Simulation summary

formula; symmetry; system; functional; remark; result; expt.
CuPd intermetallic; Pm-3m; on the lattice of BePd; r2SCAN; doubtful; density of states within about 0.2 eV of the Fermi level 0.552 states/eV per atom; -
rock-salt SnSb; Fm-3m; -; RPBE; -; "density of states within about 0.2 eV of the Fermi level 0.486 states/eV per atom; mean Fermi velocity 12.82 10⁵ m/s"; -
SnAu5 intermetallic; F-43m; -; PBE; -; density of states within about 0.2 eV of the Fermi level 0.580 states/eV per atom; -
L1₁-ordered PtCu; -; -; r2SCAN; -; "density of states within about 0.2 eV of the Fermi level 0.377 states/eV per atom; mean Fermi velocity 8.220 10⁵ m/s"; -
MgPd intermetallic; Pm-3m; on the lattice of MgAu; PBE; -; "density of states within about 0.2 eV of the Fermi level 0.475 states/eV per atom; mean Fermi velocity 7.921 10⁵ m/s; Drude plasma energy (mean over directions) 7.516 eV; resistivity times mean free path, ρλ (mean over directions) 8.299 10⁻¹⁶ Ω m²"; -
Pd2Cd3 intermetallic; P-3m1; -; MS2; -; density of states within about 0.2 eV of the Fermi level 0.386 states/eV per atom; -
titanium indium boride (Ti2InB); P6_3/mmc; -; PW91; -; density of states within about 0.2 eV of the Fermi level 0.609 states/eV per atom; -
fluorite-type PtGa2; -; -; r2SCAN; -; "density of states within about 0.2 eV of the Fermi level 0.355 states/eV per atom; mean Fermi velocity 11.34 10⁵ m/s; Drude plasma energy (mean over directions) 8.477 eV; resistivity times mean free path, ρλ (mean over directions) 8.115 10⁻¹⁶ Ω m²"; -
face-centered cubic Ti; -; -; PBE; -; "density of states within about 0.2 eV of the Fermi level 1.629 states/eV per atom; mean Fermi velocity 3.583 10⁵ m/s"; -
scandium gold germanide (ScAuGe); P6_3mc; -; PBEsol; doubtful; density of states within about 0.2 eV of the Fermi level 0.184 states/eV per atom; -
AuGa2; Fm-3m; on the lattice of PtGa2; r2SCAN; -; "density of states within about 0.2 eV of the Fermi level 0.278 states/eV per atom; mean Fermi velocity 11.70 10⁵ m/s; shear modulus (Hill average) 18.14 GPa; Young's modulus (Hill average) 52.07 GPa; elastic constant C11 147.9 GPa; elastic constant C12 126.9 GPa"; -
hcp Li; P63/mmc; -; r2SCAN+D3(BJ); -; "density of states within about 0.2 eV of the Fermi level 0.450 states/eV per atom; mean Fermi velocity 8.403 10⁵ m/s"; -
TaRu3 intermetallic; Pm-3m; -; LDA; -; "density of states within about 0.2 eV of the Fermi level 1.076 states/eV per atom; mean Fermi velocity 4.925 10⁵ m/s"; -
hcp Ru; P6_3/mmc; -; PBEsol; -; "density of states within about 0.2 eV of the Fermi level 0.773 states/eV per atom; mean Fermi velocity 7.072 10⁵ m/s; shear modulus (Hill average) 216.8 GPa; Young's modulus (Hill average) 539.3 GPa; elastic constant C11 633.0 GPa; elastic constant C12 207.3 GPa"; shear modulus = 172.7 GPa, Young's modulus = 431.49 GPa (hcp), C11 = 569.9 GPa (hcp, single crystal, 173 K), C12 = 188 GPa (hexagonal, single crystal, 298 K)
LaB6; Pm-3m; +1% uniaxial strain along [001]; PBE; -; density of states within about 0.2 eV of the Fermi level 0.120 states/eV per atom; -
antiperovskite Sc3InN; Pm-3m; -; LDA; -; density of states within about 0.2 eV of the Fermi level 0.458 states/eV per atom; -
TiCd; P4/nmm; +3% biaxial strain in the (001) plane, other dimensions held; rev-vdW-DF2; -; "density of states within about 0.2 eV of the Fermi level 0.750 states/eV per atom; mean Fermi velocity 3.012 10⁵ m/s; mean in-plane stress, positive in tension 5.335 GPa"; -
Pt2CuAl intermetallic; I-4m2; -; PBEsol; -; "density of states within about 0.2 eV of the Fermi level 0.375 states/eV per atom; shear modulus (Hill average) 44.77 GPa; Young's modulus (Hill average) 125.5 GPa; elastic constant C11 247.8 GPa; elastic constant C12 207.4 GPa; elastic constant C13 181.7 GPa"; -
Li2CuPb intermetallic; F-43m; on the lattice of Li2CuSn; rVV10; -; "density of states within about 0.2 eV of the Fermi level 0.256 states/eV per atom; mean Fermi velocity 10.28 10⁵ m/s"; -
NbSiAs; P4/nmm; at 4 GPa; PBEsol; -; "density of states within about 0.2 eV of the Fermi level 0.189 states/eV per atom; Drude plasma energy (mean over directions) 2.214 eV; Drude plasma energy (in the basal plane) 2.240 eV; Drude plasma energy (along c) 2.162 eV; resistivity times mean free path, ρλ (mean over directions) 43.78 10⁻¹⁶ Ω m²; resistivity times mean free path, ρλ (in the basal plane) 41.72 10⁻¹⁶ Ω m²"; -
Ti2CSn MAX phase; -; -; r2SCAN; -; density of states within about 0.2 eV of the Fermi level 0.429 states/eV per atom; -
YTl intermetallic; Pm-3m; on the lattice of MgTl; PBEsol; -; "density of states within about 0.2 eV of the Fermi level 0.566 states/eV per atom; mean Fermi velocity 3.168 10⁵ m/s"; -
α-Ta2C; -; -2.4% biaxial strain in the (0001) plane; WC; -; density of states within about 0.2 eV of the Fermi level 0.223 states/eV per atom; -
calcium rhodium phosphide (CaRh2P2); I4/mmm; -; PBEsol; -; "density of states within about 0.2 eV of the Fermi level 0.567 states/eV per atom; Drude plasma energy (mean over directions) 3.026 eV; Drude plasma energy (in the basal plane) 2.482 eV; Drude plasma energy (along c) 3.893 eV; resistivity times mean free path, ρλ (mean over directions) 20.15 10⁻¹⁶ Ω m²; resistivity times mean free path, ρλ (in the basal plane) 28.35 10⁻¹⁶ Ω m²"; -